DFT results

When the reaction O-H* + Sn(NMe2)4 → O-Sn(NMe2)3* + HNMe2 (first ligand exchange) on Si(100)-(2×1) with one OH and one H per dimer, all OH on the same side of the dimer row (A = 1.18 nm² per surface cell) is calculated with r2SCAN+rVV10 (remark: not checked against measurements), the adsorption energy before reaction (negative if bound) is -1.25 eV, the reaction energy (from the separated reactants to the separated products) is -1.31 eV, the reaction energy (from the separated reactants to the adsorbed products, before desorption) is -1.90 eV and the desorption energy of the gaseous product is 0.59 eV. When the reaction O-H* + Ti(NMe2)4 → O-Ti(NMe2)3* + HNMe2 (first ligand exchange) on GaAs(110) with OH on every surface Ga and H on every surface As, one per atom (A = 1.35 nm² per surface cell) is calculated with ωB97M-V//r2SCAN+rVV10 (remark: not checked against measurements), the adsorption energy before reaction (negative if bound) is -1.03 eV, the reaction energy (from the separated reactants to the separated products) is -1.35 eV, the reaction energy (from the separated reactants to the separated products, at the best site found) is -1.85 eV, the reaction energy (from the separated reactants to the adsorbed products, before desorption) is -1.54 eV and the desorption energy of the gaseous product is 0.19 eV. When the reaction O-H* + Sb(NMe2)3 → O-Sb(NMe2)2* + HNMe2 (first ligand exchange) on hydroxylated monoclinic HfO2(-111) with 2.3 terminal and 2.3 bridging OH/nm² (A = 1.31 nm² per surface cell) is calculated with RPBE//r2SCAN+rVV10 (remark: not checked against measurements), the adsorption energy before reaction (negative if bound) is 0.45 eV, the reaction energy (from the separated reactants to the separated products) is -0.42 eV, the reaction energy (from the separated reactants to the separated products, at the best site found) is -0.36 eV, the reaction energy (from the separated reactants to the adsorbed products, before desorption) is 0.18 eV and the desorption energy of the gaseous product is -0.61 eV. When the reaction Zn-O-H* + Zr(NMe2)4 → Zn-O-Zr(NMe2)3* + HNMe2 (next cycle's ligand exchange; following O-H* + ZnMe2 → O-ZnMe* + CH4 and then O-ZnMe* + H2O → O-Zn(OH)* + CH4; the grafted Zn is bonded to one O and one OH of the surface) on OH-terminated α-cristobalite SiO2(101) with 4.9 OH nm⁻² as single silanols (in-plane supercell area of 1.63 nm²) is calculated with r2SCAN+rVV10 (remark: not checked against measurements), the adsorption energy before reaction (negative if bound) is -1.99 eV, the reaction energy (from the separated reactants to the separated products) is -1.58 eV, the reaction energy (from the separated reactants to the adsorbed products, before desorption) is -2.89 eV and the desorption energy of the gaseous product is 1.32 eV. When the etch step Cl2(g) → Cl (on 1 Al) + Cl (on 1 O), with the surface's O-Al formed (Cl2 breaking its Cl-Cl bond) on bare α-Al2O3(0001) (1.37 nm² cell) is calculated with HSE06-D3(BJ)//r2SCAN+rVV10 (remark: not checked against measurements), the adsorption energy before reaction (negative if bound) is -0.57 eV and the reaction energy (from the separated reactants to the product) is -0.97 eV. We ran rev-vdW-DF2//r2SCAN+rVV10 on the etch step CH3F(g) → CH3 (on 3 Ta) + F (on 3 Ta) (CH3F breaking its C-F bond) on θ-TaN(0001) with Ta as the outermost layer, clean (surface area of 0.89 nm² per cell) (remark: not checked against measurements; its electronic state is in doubt; the surface is metastable, as it has a lower form) and found that its adsorption energy before reaction (negative if bound) is -0.38 eV and its reaction energy (from the separated reactants to the product) is -4.24 eV. When the ligand transfer O* + CCl4 → O-CCl3* + Cl*, which hands Cl to a top Sc atom (originally bonded to 5 O) on bare bixbyite Sc2O3(111) surface (surface area of 1.67 nm² per cell) is calculated with RPBE//r2SCAN+rVV10 (remark: not checked against measurements), the adsorption energy before reaction (negative if bound) is 0.23 eV. When the ligand transfer F* + TaCl5 → Cl* + TaFCl4, which hands Cl to a top Zn atom (originally bonded to 4 F and 1 O) on fluorinated ZnO(10-10) in the wurtzite structure, 11.9×10¹⁴ F/cm² (surface area of 1.34 nm² per cell) is calculated with rev-vdW-DF2//r2SCAN+rVV10 (remark: not checked against measurements; the surface is metastable, as it has a lower form), the adsorption energy before reaction (negative if bound) is -1.37 eV, the reaction energy (from the separated reactants to the separated products) is -0.80 eV, the reaction energy (from the separated reactants to the adsorbed products, before desorption) is -1.60 eV and the desorption energy of the gaseous product is 0.80 eV.